* Ga$_{3}$AlN$_{4}$ [#186], temperature: 500: r²SCAN lattice contribution to the thermal conductivity at 500 K, maximized over direction (Boltzmann equation, r2SCAN functional) 71.23 W m-1 K-1, isotopically pure average lattice thermal conductivity at 500 K (r2SCAN, BTE) 70.81 W m-1 K-1, four-phonon (4ph) share of scattering among the phonons responsible for heat transport at 500 K from the Peierls–Boltzmann equation in r2SCAN 5.3 %, Λ$_{50}$ at 500 K (phonon BTE, r2SCAN) 274.2 nm, aa component of the lattice thermal conductivity tensor at 500 K (BTE with r2SCAN force constants) 66.70 W m-1 K-1, b-axis lattice thermal conductivity at 500 K from the Boltzmann transport equation with r2SCAN 66.70 W m-1 K-1